First-principles data

compound, system, method, remark, adsorption energy relative to that on the clean surface (positive = destabilized) [eV]
MoO2Br2 adsorbed on Mo(110) precovered with 14.3 Zn per nm², 1.12 nm² cell, rev-vdW-DF2, this method missed its lab check on clean surfaces; it may split as it lands, 4.11
NH2NH adsorbed on Ru(0001) precovered with 1.3 dmbd per nm², "1.59 nm² cell, dmbd: 2,3-dimethylbutadiene", RPBE//rev-vdW-DF2, the same calculation in rev-vdW-DF2 missed its lab check on clean surfaces; the clean surface's cell may differ in width, 0.26